Computed values

Ba2TiS4 (P21/m); HSE06; calculated VBM–CBM gap: 3.30 eV
Ba4AgInO (Cmcm); HSE06; calculated VBM–CBM gap: 0.00 eV
Rb2Pd3S4 (Fmmm); HSE06; calculated VBM–CBM gap: 2.20 eV
K2CdSb(SH)S3 (No. 2); HSE06; calculated VBM–CBM gap: 3.61 eV
Nb2MnRh5 (No. 55); r2SCAN; calculated VBM–CBM gap: 0.00 eV
K3Zn(NO3)Cl4 (No. 62); HSE06; calculated VBM–CBM gap: 5.49 eV
ZrPd4Pt (No. 65); r2SCAN; calculated VBM–CBM gap: 0.00 eV
LaCu2AlGe (No. 129); r2SCAN; calculated VBM–CBM gap: 0.00 eV
Sr5Sn3F (No. 140); HSE06; calculated VBM–CBM gap: 0.00 eV
NaNpO3 (No. 9); HSE06; calculated VBM–CBM gap: 2.87 eV
K2Pu2SnS6 (No. 12); HSE06; calculated VBM–CBM gap: 1.06 eV
C12H22CdN4O14 (No. 2); HSE06; calculated VBM–CBM gap: 4.36 eV
MgVAsO6 (P-31c); HSE06; calculated VBM–CBM gap: 2.81 eV
YRuIrSi2 (No. 119); r2SCAN; calculated VBM–CBM gap: 0.00 eV
ZrRhPd2 (P4/mmm); r2SCAN; calculated VBM–CBM gap: 0.00 eV
SrCoIrSi2 (No. 119); HSE06; calculated VBM–CBM gap: 0.00 eV
YbFe(OH)2Cl2 (No. 8); HSE06; calculated VBM–CBM gap: 1.18 eV
CaZnSbF (No. 129); r2SCAN; calculated VBM–CBM gap: 0.54 eV
Na2MnRh2S6 (No. 12); HSE06; calculated VBM–CBM gap: 1.39 eV
Y2MnS4 (No. 227); HSE06; calculated VBM–CBM gap: 2.53 eV
CaPb2I6 (No. 166); HSE06; calculated VBM–CBM gap: 3.09 eV
NaRa2NpO6 (No. 225); HSE06; calculated VBM–CBM gap: 3.10 eV
Mg30ZnNiO32 (No. 123); HSE06; calculated VBM–CBM gap: 5.67 eV
Mg8CoAg2 (Immm); r2SCAN; calculated VBM–CBM gap: 0.00 eV